DFT results

* Sc11V4O25 (P1): r2SCAN+U calculated smallest valence-to-conduction band separation at the same k-point 1.13 eV
* CeMn2Hf2O8 (C2/m): DFT-HSE06 calculated smallest valence-to-conduction band separation at the same k-point 2.60 eV, volumetric mass density 6.99 g/cm^3, decomposition energy ΔEd (compound minus competing phases) 82 meV/atom
* Ca3Cd2O5 (Immm): DFT-HSE06 calculated smallest valence-to-conduction band separation at the same k-point 3.75 eV
* PbZnO2 (P-3m1): DFT-HSE06 calculated smallest valence-to-conduction band separation at the same k-point 3.83 eV
* AlRhF6 (Fm-3m): DFT-HSE06 calculated smallest valence-to-conduction band separation at the same k-point 3.71 eV, calculated band gap with SOC 3.64 eV
* SrSnF6 (R-3): DFT-HSE06 calculated smallest valence-to-conduction band separation at the same k-point 7.38 eV
* Mo2SiTeSe3S2 (P21/c): DFT-r2SCAN calculated smallest valence-to-conduction band separation at the same k-point 1.05 eV
* NaMgH3 (Pnma): DFT-HSE06 calculated smallest valence-to-conduction band separation at the same k-point 4.53 eV
* LiGeIrO4 (P4122): DFT-HSE06 calculated smallest valence-to-conduction band separation at the same k-point 3.98 eV, volumetric mass density 7.52 g/cm^3, decomposition energy ΔEd (compound minus competing phases) -12 meV/atom
* Mg5Zn2O7 (C2/m): DFT-HSE06 calculated smallest valence-to-conduction band separation at the same k-point 5.34 eV, decomposition energy ΔEd (compound minus competing phases) 34 meV/atom
* LiSrP (P4/nmm): DFT-HSE06 calculated smallest valence-to-conduction band separation at the same k-point 1.53 eV, volumetric mass density 3.22 g/cm^3
* TlNbO3 (R3m): DFT-HSE06 calculated smallest valence-to-conduction band separation at the same k-point 2.47 eV